DFT (PBEsol) predicts that the WCuAl (11-20) surface in P3112 (8.8 Å film) has a DOS within ~0.2 eV of EF of 0.788 states/eV per atom.